{"compound": "amorphous Ga-Zn mixed oxide with a molar Ga-to-Zn ratio of 1:2", "system": "Zn atom (neighbours O at 1.81, 1.84 and 2.04 Å; nearest metal Zn at 2.79 Å; 2.12 Å from the defect) at an O vacancy (charge +2; the missing O was bonded to 1 Ga and 3 Zn; nearest metals Zn at 2.1 Å, Zn at 2.3 Å, Zn at 2.5 Å, Ga at 3.1 Å and Zn at 3.3 Å)", "method": "r²SCAN", "remark": "such values missed their lab check; a learned potential made the glass; includes a lasting rearrangement of the glass; the sign means little, as η is near 1", "⁶⁷Zn NQCC (C_Q) [MHz]": 49.6, "electric field gradient asymmetry parameter": 0.84}
{"compound": "amorphous Ga-Zn mixed oxide with a molar Ga-to-Zn ratio of 1:5", "system": "Zn atom (with a share of the trapped electrons; neighbours O at 2.03, 2.04 and 2.08 Å; nearest metal Ga at 2.48 Å; 2.61 Å from the defect) at interstitial H (charge -1; as a hydroxyl; nearest metals Zn at 2.4 Å, Zn at 2.5 Å, Zn at 2.5 Å, Zn at 2.6 Å and Ga at 2.8 Å)", "method": "HSE06 on r²SCAN geometries", "remark": "such values missed their lab check; a learned potential made the glass; metals trap two of the electrons, and in HSE06 such forms are almost never as stable as charge +1; includes a lasting rearrangement of the glass", "⁶⁷Zn NQCC (C_Q) [MHz]": -17.7, "electric field gradient asymmetry parameter": 0.61}
{"compound": "amorphous Ga-Zn oxide (Ga:Zn = 1:1)", "system": "Zn atom (bonded to 4 O and 1 H; to 4 O without the defect; 1.71 Å from the defect) at an O vacancy holding one H (charge -1; as H on metal; the missing O was bonded to 2 Ga and 1 Zn; nearest metals Zn at 1.7 Å, Ga at 1.9 Å, Zn at 2.5 Å, Zn at 3.0 Å and Ga at 3.1 Å)", "method": "LAK on r²SCAN geometries", "remark": "such values missed their lab check; a learned potential made the glass; metals trap two of the electrons; includes a lasting rearrangement of the glass; the sign means little, as η is near 1", "⁶⁷Zn NQCC (C_Q) [MHz]": -21.8}
{"compound": "amorphous In-Zn mixed oxide with a molar In-to-Zn ratio of 1:2", "system": "Zn atom (with a share of the trapped electrons; neighbours O at 2.00, 2.08 and 2.24 Å; nearest metal Zn at 2.44 Å; 1.53 Å from the defect) at an O vacancy (charge 0; the missing O was bonded to 3 Zn; nearest metals Zn at 1.5 Å, Zn at 1.7 Å, Zn at 1.7 Å, Zn at 2.9 Å and Zn at 3.2 Å)", "method": "HSE06 on r²SCAN geometries", "remark": "such values missed their lab check; a learned potential made the glass; the sign means little, as η is near 1", "⁶⁷Zn NQCC (C_Q) [MHz]": -22.5, "electric field gradient asymmetry parameter": 0.93}
{"compound": "amorphous In-Zn mixed oxide with a molar In-to-Zn ratio of 1:5", "system": "Zn atom (bonded to 3 O; to 4 O without the defect; 3.76 Å from the defect) at an O vacancy holding two H (charge +2; as one H on metal and a hydroxyl; the missing O was bonded to 4 Zn; nearest metals Zn at 1.7 Å, Zn at 2.0 Å, Zn at 2.2 Å, Zn at 2.6 Å and In at 3.1 Å)", "method": "LAK on r²SCAN geometries", "remark": "such values missed their lab check; a learned potential made the glass; includes a lasting rearrangement of the glass", "⁶⁷Zn NQCC (C_Q) [MHz]": 50.1}